Calculated properties

We ran r2SCAN ΔSCF on r2SCAN+rVV10 geometries on a surface Ru atom (bonded to 6 Al and 4 Ru, and to N of the adsorbate; 0.2 Å above the adsorbate-free surface's top heavy atom) beside reacted SiH(NMe2)3 (split into C6H18N3Si (on Ru) and H (on Ru)) on bare RuAl(110) surface (coverage 1.00 × 10¹⁴ cm⁻²) (remark: its lab check passed, but had no case like this; other products may be lower) and found that its Ru 3d5/2 binding energy shift relative to the substrate peak is 0.25 eV, its initial-state contribution to the substrate-referenced ruthenium 3d5/2 binding-energy shift is 0.34 eV and its final-state contribution to the Ru 3d5/2 core-level shift relative to the substrate peak is -0.09 eV.